1. MnP-type ZrTe (110) surface [Pnma], 6.7 Å slab: DFT-HSE06 theoretical band gap 0.00 eV
2. CrSi [P4/nmm], (001) surface, 10.3 Å film: DFT-r2SCAN mean distance to the nearest neighbour 2.431 Å, distance between the film's outermost nuclei 8.929 Å, shortest distance between two atoms 2.416 Å